{"compound": "substitutional tin (Sn_Ga) near the interface in an amorphous Al2O3-on-InGa3Zn2O8 stack, both layers amorphous", "system": "z = 6.3 Å into a-InGa3Zn2O8 (z = 0 at interface 1), bonding neighbors: 4 O", "method": "DFT-r2SCAN", "remark": "one site in one model; shallow levels aren't counted", "charge state stable throughout the band gap of amorphous InGa3Zn2O8 [e]": 1}